{"formula": "Ca3InSn3", "sg": "C2/m", "xc": "hybrid DFT (HSE06)", "calculated E_gap [eV]": 0.00}
{"formula": "Ba2ScTiS6", "sg": "R-3m", "xc": "hybrid DFT (HSE06)", "calculated E_gap [eV]": 0.00}
{"formula": "CuFeSe2", "sg": "P-42m", "xc": "hybrid DFT (HSE06)", "calculated E_gap [eV]": 1.33}
{"formula": "Ti8Al4CN3", "sg": "P-3m1", "xc": "DFT (r2SCAN)", "calculated E_gap [eV]": 0.00}
{"formula": "Rb2NaFeO3", "sg": "Cmme", "xc": "hybrid DFT (HSE06)", "calculated E_gap [eV]": 4.10}
{"formula": "Li2EuSiO4", "sg": "P3121", "xc": "hybrid DFT (HSE06)", "calculated E_gap [eV]": 2.40}
{"formula": "Yb5Ru2O12", "sg": "C2/m", "xc": "hybrid DFT (HSE06)", "calculated E_gap [eV]": 1.80}
{"formula": "Ge2SiO6", "sg": "C2/c", "xc": "GW (G₀W₀@r2SCAN)", "calculated E_gap [eV]": 7.62}
{"formula": "AgScTe2", "sg": "R3m", "xc": "r2SCAN+rVV10", "calculated E_gap [eV]": 0.48}
{"formula": "Y2NiIrGa4", "sg": "Amm2", "xc": "DFT (r2SCAN)", "calculated E_gap [eV]": 0.00}
{"formula": "Mg14GaSb", "sg": "P-6m2", "xc": "DFT (r2SCAN)", "calculated E_gap [eV]": 0.00}
{"formula": "Na2Cr2O7", "sg": "P-1", "xc": "hybrid DFT (HSE06)", "calculated E_gap [eV]": 4.03}